First-principles data

At the r²SCAN level, Y2Ni3GaSi4 [P-4m2] shows an optical absorption per unit volume of a small spherical particle in water between 400 and 700 nm of 14 μm²/μm³ and an optical absorption per unit volume of a small spherical particle in water between 700 and 1350 nm of 7.8 μm²/μm³.

According to r²SCAN, Y6Ge2Se3S [No. 12] has an optical absorption per unit volume of a small spherical particle in water between 400 and 700 nm of 17 μm²/μm³ and an optical absorption per unit volume of a small spherical particle in water between 700 and 1350 nm of 13 μm²/μm³.

At the r²SCAN level, the Pd-Cu-Ag compound Pd2Cu3Ag [No. 123] shows an optical absorption per unit volume of a small spherical particle in water between 400 and 700 nm of 22 μm²/μm³ and an optical absorption per unit volume of a small spherical particle in water between 700 and 1350 nm of 4.2 μm²/μm³.

At the r²SCAN level, Mn4Ni2GeSi [No. 115] shows an optical absorption per unit volume of a small spherical particle in water between 400 and 700 nm of 12 μm²/μm³ and an optical absorption per unit volume of a small spherical particle in water between 700 and 1350 nm of 4.0 μm²/μm³.

At the r²SCAN level, the Pd-Pt-Cu compound PdPt6Cu [No. 225] shows an optical absorption per unit volume of a small spherical particle in water between 400 and 700 nm of 12 μm²/μm³ and an optical absorption per unit volume of a small spherical particle in water between 700 and 1350 nm of 2.1 μm²/μm³.

At the r²SCAN level, the Sc-Rh-Al compound Sc4Rh3Al16 [No. 123] shows an optical absorption per unit volume of a small spherical particle in water between 400 and 700 nm of 14 μm²/μm³ and an optical absorption per unit volume of a small spherical particle in water between 700 and 1350 nm of 4.3 μm²/μm³.

According to r²SCAN, the Ba-Mg-In compound Ba2MgIn [No. 225] has an optical absorption per unit volume of a small spherical particle in water between 400 and 700 nm of 32 μm²/μm³ and an optical absorption per unit volume of a small spherical particle in water between 700 and 1350 nm of 7.8 μm²/μm³.

According to r²SCAN, YNi4Sn12 [Im-3] has an optical absorption per unit volume of a small spherical particle in water between 400 and 700 nm of 10 μm²/μm³ and an optical absorption per unit volume of a small spherical particle in water between 700 and 1350 nm of 3.1 μm²/μm³.

At the r²SCAN level, the V-Cr-Ru compound V2CrRu [No. 225] shows an optical absorption per unit volume of a small spherical particle in water between 400 and 700 nm of 7.3 μm²/μm³ and an optical absorption per unit volume of a small spherical particle in water between 700 and 1350 nm of 3.4 μm²/μm³.

According to r²SCAN+rVV10, cesium indium hydride (CsInH) [No. 166] has an optical absorption per unit volume of a small spherical particle in water between 400 and 700 nm of 19 μm²/μm³ and an optical absorption per unit volume of a small spherical particle in water between 700 and 1350 nm of 5.3 μm²/μm³.

At the r²SCAN level, the Nb-Ru-Rh-Ir compound NbRuRhIr [No. 47] shows an optical absorption per unit volume of a small spherical particle in water between 400 and 700 nm of 6.1 μm²/μm³ and an optical absorption per unit volume of a small spherical particle in water between 700 and 1350 nm of 3.5 μm²/μm³.

At the r²SCAN level, TiTaPdPt [P4mm] shows an optical absorption per unit volume of a small spherical particle in water between 400 and 700 nm of 12 μm²/μm³ and an optical absorption per unit volume of a small spherical particle in water between 700 and 1350 nm of 4.4 μm²/μm³.

According to r²SCAN+rVV10, PtTeSe [P3m1] has an optical absorption per unit volume of a small spherical particle in water between 400 and 700 nm of 12 μm²/μm³ and an optical absorption per unit volume of a small spherical particle in water between 700 and 1350 nm of 4.1 μm²/μm³.

According to r²SCAN, GdTiGe [I4/mmm] has an optical absorption per unit volume of a small spherical particle in water between 400 and 700 nm of 15 μm²/μm³ and an optical absorption per unit volume of a small spherical particle in water between 700 and 1350 nm of 5.2 μm²/μm³.

At the r²SCAN level, lanthanum rhodium tin phosphide (La2Rh4SnP3) [No. 115] shows an optical absorption per unit volume of a small spherical particle in water between 400 and 700 nm of 17 μm²/μm³ and an optical absorption per unit volume of a small spherical particle in water between 700 and 1350 nm of 6.4 μm²/μm³.

According to r²SCAN, trigonal Cr5S6 has an optical absorption per unit volume of a small spherical particle in water between 400 and 700 nm of 13 μm²/μm³ and an optical absorption per unit volume of a small spherical particle in water between 700 and 1350 nm of 9.9 μm²/μm³.